First-principles data

1. PdGa$_5$ on O-terminated diamond(111): r²SCAN with HSE06 band edges (remark: this method failed its lab check) φ$_{Bn}$ 4.17 eV, φ$_{Bp}$ 1.12 eV
2. P2/c InNbO4(110) on Fm-3m PbS(110): r²SCAN+rVV10 work per unit area to separate the interface into two free surfaces 0.62 J m-2, shortest interfacial contact distance 2.36 angstrom, interface dipole 0.41 eV
3. R-3c NdAlO3(11-20) on R3m GeTe(11-20): r²SCAN+rVV10 with HSE06 band edges (remark: 4f levels left out) valence band step from the substrate to the film -3.66 eV, conduction band step from the substrate to the film 1.31 eV
4. ScB$_2$(0001)/RuAs$_2$(001): r²SCAN+rVV10 with HSE06 band edges (remark: this method failed a lab check: a barrier's change between two metals on one substrate) φ$_{Bn}$ 0.45 eV, φ$_{Bp}$ 0.55 eV
5. crystalline IrNi deposited on Al$_2$O$_3$, with 4.5 O/nm² at the interface: r2SCAN (remark: a learned potential made the glass) electrode work function (WF) after interface cleavage 5.904 eV, work of adhesion W$_{ad}$ for rigid separation 1.382 J m-2
6. Fm-3m TbAs(100) on Im-3m V(100): r²SCAN+rVV10 work per unit area to separate the interface into two free surfaces 2.65 J m-2, shortest interfacial contact distance 2.71 angstrom, contact potential 0.19 eV
7. TiAl on GaP(100): r²SCAN with HSE06 band edges (remark: this method failed a lab check: a barrier's change between two contacts on one III–V crystal; this method failed a lab check: a barrier's change between two nitrides or other such compounds on Si or Ge) φ$_{Bn}$ 0.98 eV, φ$_{Bp}$ 1.25 eV
8. ZrGe(001) deposited on YCuS$_2$(101): r²SCAN+rVV10 (remark: this method failed a lab check: work of separation) work per unit area to separate the interface into two free surfaces 1.39 J m-2
9. cubic GaN(100) on a RuTe$_2$(100) substrate: r²SCAN+rVV10 with HSE06 band edges valence band step from the substrate to the film -1.43 eV, conduction band step from the substrate to the film 0.87 eV
10. Ba$_3$MgNb$_2$O$_9$(0001) deposited on MgAl$_2$C$_2$(0001): r²SCAN+rVV10 work per unit area to separate the interface into two free surfaces 1.08 J m-2, shortest interfacial contact distance 2.02 angstrom, interface dipole -2.87 eV
11. PtGa2 on CdSe(0001): r²SCAN with HSE06 band edges (remark: this method failed a lab check: a barrier's change between two contacts on one III–V crystal; this method failed a lab check: a barrier's change between two nitrides or other such compounds on Si or Ge) φ$_{Bn}$ -0.01 eV, φ$_{Bp}$ 1.43 eV
12. Zr5Si3 on Si(001), with segregated F: r²SCAN with HSE06 band edges (remark: this method failed its lab check) φ$_{Bn}$ 0.30 eV, φ$_{Bp}$ 0.82 eV
13. ZnF$_2$(100) with a Ga(010) overlayer: r²SCAN+rVV10 interfacial distance 1.57 angstrom
14. junction between MgSeTe (43.75% Te) and GaSb on a (110) GaSb substrate: HSE06 with spin–orbit coupling (remark: this method failed a lab check: barrier for electrons) conduction band step from the first layer to the second layer -0.422 eV
15. largely disordered Lu3Ru on amorphous HfO2: r²SCAN with HSE06 band edges (remark: a learned potential made the glass; doubtful) φ$_{Bp}$ 4.683 eV
16. ZrB2 on AlN(000-1): r2SCAN γ$_{int}$ 2.33 J m-2
17. NdMg$_2$(111) deposited on As$_2$Te$_3$(100): r²SCAN+rVV10 shortest interfacial contact distance 2.50 angstrom, interface dipole -0.41 eV
18. oxygen interstitial at the interface between type-A CoSi$_2$(111) and Si(111), 1.95×10¹⁴ per cm²: r2SCAN (remark: a lone dopant may differ; an idealized interface; this method failed its lab check) n-SBH shift relative to the undoped interface -0.09 eV
19. GeSe(100) deposited on HfS$_2$(0001): r²SCAN+rVV10 work per unit area to separate the interface into two free surfaces 0.32 J m-2, shortest interfacial contact distance 3.25 angstrom, interface dipole -0.55 eV
20. largely disordered PtZr deposited on Al$_2$O$_3$, with 4.5 O/nm² at the interface: r²SCAN with HSE06 band edges (remark: a learned potential made the glass; doubtful) φ$_{Bp}$ 4.188 eV
21. LaZn(110) deposited on BaB$_2$O$_4$(11$\bar{2}$0): r²SCAN+rVV10 shortest interfacial contact distance 2.48 angstrom, interface dipole 2.16 eV
22. WIr$_3$ on GaN(0001): r²SCAN with HSE06 band edges (remark: this method failed its lab check) φ$_{Bn}$ 1.61 eV, φ$_{Bp}$ 1.54 eV
23. junction between Al$_{0.75}$Ga$_{0.25}$As$_{0.625}$Sb$_{0.375}$ and InGaAs (25% In) on a (001) InP substrate: HSE06 with spin–orbit coupling conduction band step from the first layer to the second layer -0.854 eV, valence band step from the second layer to the first layer -0.066 eV, calculated energy gap of the first layer 1.528 eV, calculated energy gap of the second layer 0.609 eV
24. junction between Ge and Cd$_{0.0625}$Mg$_{0.9375}$S$_{0.875}$Te$_{0.125}$ on a (110) Ge substrate: HSE06 with spin–orbit coupling (remark: this method failed a lab check: barrier for electrons) conduction band step from the first layer to the second layer 0.326 eV
25. CaCN$_2$(01$\bar{1}$2) on a Zr$_3$GeO$_8$(001) substrate: r²SCAN+rVV10 with HSE06 band edges valence band step from the substrate to the film 2.06 eV, conduction band step from the substrate to the film 1.20 eV
26. Pm-3m K3AuO(110) on R-3m RbLaS2(10-14): r²SCAN+rVV10 work per unit area to separate the interface into two free surfaces 0.72 J m-2, shortest interfacial contact distance 2.15 angstrom, interface dipole -3.36 eV
27. MoSTe on PdSe2: r²SCAN+rVV10 interlayer binding energy 16.40 meV/Å^2, interlayer distance 3.525 angstrom, interface dipole -0.152 eV
28. In on Ga2AsP(110): r2SCAN γ$_{int}$ 0.32 J m-2
29. La$_2$SiO$_5$(010) deposited on Y$_2$GeO$_5$(20$\bar{1}$): r²SCAN+rVV10 work per unit area to separate the interface into two free surfaces 1.88 J m-2, shortest interfacial contact distance 2.28 angstrom, interface dipole 0.11 eV
30. amorphous SiO$_2$/largely crystalline HfO$_2$ with an oxide layer whose cations are 50% B and 50% Dy: r²SCAN with HSE06's opening (remark: a learned potential made the glass; 4f levels left out) calculated band gap E$_g$ of the slab 5.103 eV
31. P63/mmc ZrNi3(10-10) on P3121 Se(10-10): r²SCAN+rVV10 shortest interfacial contact distance 2.26 angstrom, interface dipole -0.03 eV
32. monolayer Bi2Te3 on Bi(0001): r²SCAN+rVV10 work of adhesion W$_{adh}$ for rigid separation 0.433 J m-2, interlayer distance 2.626 angstrom, WF of the contact 3.935 eV, ΔE$_{vac}$ on adding the sheet 0.326 eV